[r²SCAN] tetragonal tin monoxide, diffusion of interstitial Ag, q = +1: migration barrier (within the (0 0 1) plane) = 0.41 eV, upper bound on the migration barrier (in all three dimensions) = 2.53 eV
[r²SCAN+rVV10 with HSE06 band edges] AgMg2InTe4 (space group I-42m), Li on Mg's site, in the growth that favours it most: formation energy with Fermi level at valence band top (charge 0) = 1.08 eV, formation energy with Fermi level at valence band top (charge -1) = 1.23 eV
[r²SCAN] Ag3F4 (space group P63/m), (10-11) surface, ending in AgF2 over Ag: outer atoms move out from slab middle (Ag) = -0.41 Å
[HSE] 6H-Ba4O9Ta2 (space group #176), (10-10) face, terminated by 2 Ba (out of Ba2Ta2) over 2 O, O, O, 2 Ta (out of Ba2Ta2) and 2 O, from the bulk band edges: electron affinity = -0.77 eV
[r²SCAN with HSE06 band edges] B2MgO5Sr (space group #14), N incorporated on the O sublattice, 4e site (0.28, 0.08, 0.55): emission width at 300 K (electron capture at charge 0) = 0.90 eV
[r²SCAN with HSE06 band edges] stannite copper cadmium tin selenide (space group #121), antisite Cu on the Sn sublattice (remark: further charges may be stable): unpaired electrons (charge -1) = 2
[HSE] F6NiPdZn (space group #163), (10-10) face, terminated by ZnF2 (out of ZnNiF4) over NiF2 (out of ZnNiF4) and Pd2F4, from the bulk band edges: ionization energy = 7.46 eV
[r²SCAN+rVV10 with HSE06 band edges] ordered In0.2Al0.8Sb (space group #44), Mg incorporated on the In sublattice: transition level above valence band (0/-1) = 0.03 eV, transition level below conduction band (0/-1) = 1.57 eV